DFT results

Crystal & Case & Theory & Magnetic moment within the S's atomic spheres (at 9.82 fs) [μB] & Magnetic moment within the S's atomic spheres (at 22.25 fs) [μB] & Magnetic moment within the S's atomic spheres (at 39.49 fs) [μB] & Magnetic moment within the S's atomic spheres (at 63.18 fs) [μB] & Magnetic moment within the S's atomic spheres (at 92.91 fs) [μB] \\
\hline
initially clean Cu(111) with 1.5 S atoms added per nm² & recoil ejection of S from the surface, outermost S atom with 3 S-Cu bonds to the surface, 5.005 eV recoil along the outward surface normal, 0.66 nm² cell, 0 K, single trajectory & r2SCAN molecular dynamics & 0.00 & 0.00 & 0.70 & 0.91 & 0.98 \\